rSCAN gives intermetallic FeGaPb in F-43m (remark: not the ground state) a volume of 20.4 Å³ per atom.
MACE-MPA-0 (machine-learned potential) gives the titanium tungsten phosphide TiWP in Pmmn a volume of 15.0 Å³ per atom.
r2SCAN gives the lead magnesium zinc selenide PbMg2ZnSe4 in Pm a volume of 27.3 Å³ per atom.
r²SCAN+D3(BJ) predicts that intermetallic Mg2WCu3 in P4/mmm has a volume of 14.0 Å³ per atom.
HSE06 predicts that the rubidium potassium sodium antimonide RbKNaSb in P6_3mc has a volume of 39.8 Å³ per atom.
GFN1-xTB (tight binding) gives InAl2PAs2 in I-4m2 (pressurized to 2 GPa) a volume of 22.6 Å³ per atom.
mBEEF gives wurtzite BeSe in P6_3mc a volume of 17.1 Å³ per atom.
PBEsol gives Ac2Lu2TeS5 in Amm2 a volume of 25.4 Å³ per atom.